Computed values

We ran r2SCAN, Reuss's bound at 300 K on cubic NaIn (space group Fd$\bar{3}$m) and found that its Reuss bulk modulus K$_{R}$ at room temperature (r2SCAN) is 24.7 GPa.